DFT results

triclinic K$_{8}$Ag$_{8}$Mg$_{8}$HfSn$_{7}$O$_{32}$ (102) [P1, no. 1]
functional: r²SCAN+rVV10
surface energy: 0.87 J/m2

tetragonal copper magnesium oxide (CuMg$_{15}$O$_{16}$) [I4/mmm, no. 139]
functional: r²SCAN+U
density: 3.81 g/cm³
energy above competing phases: 13 meV/atom

cubic scandium palladium arsenide (ScPdAs) [F-43m, no. 216]
functional: HSE
theoretical band gap: 0.77 eV

orthorhombic manganese germanide (Mn$_{5}$Ge$_{2}$) [Ibam, no. 72]
functional: r²SCAN
volume: 14.6 Å³/atom

MgIrAl2 [Fm-3m], (110) surface
functional: learned potential, on a structure that it relaxed and DFT didn't
adsorption energy of CO by a learned potential, on a structure that it relaxed and DFT didn't: -1.22 eV

orthorhombic ZnTcO$_{3}$F$_{3}$ [Pmn2$_{1}$, no. 31]
functional: r²SCAN with spin-orbit coupling
spin splitting at the valence edge in r2SCAN: 0.000 meV
linear coefficient of the valence edge's spin splitting in r2SCAN: 0.01 eV Å
share of Rashba's pattern in the valence edge's spins in r2SCAN: 0.00 %
spin splitting at the conduction edge in r2SCAN: 0.000 meV
linear coefficient of the conduction edge's spin splitting in r2SCAN: 0.06 eV Å

triclinic lead titanium iodide (PbTiI$_{6}$) [P-1, no. 2]
functional: r²SCAN+rVV10
density: 5.61 g/cm³
energy above competing phases: 17 meV/atom
cohesive energy: 2.88 eV/atom

triclinic Y$_{6}$Mg$_{3}$O$_{2}$N$_{2}$Se$_{6}$F$_{2}$ (-212) [P-1, no. 2]
functional: r²SCAN
adsorption energy of whole H2 in r2SCAN: -0.15 eV

monoclinic CsRbGaAlSe$_{4}$ [C2, no. 5]
functional: HSE
theoretical band gap: 3.43 eV

Ag3SiO4 [P-43n]
functional: r²SCAN
volume: 13.1 Å³/atom

FeNi3 [I4/mmm], element: Fe
functional: r²SCAN, calibrated
isomer shift of ⁵⁷Fe: -0.03 mm/s

cubic NiGe$_{2}$ (nickel digermanide) [Fm-3m, no. 225], (111) surface
functional: RPBE
remark: on (111), C next to Ge, H to Ni
energy of CH4's fragments side by side in RPBE: 0.95 eV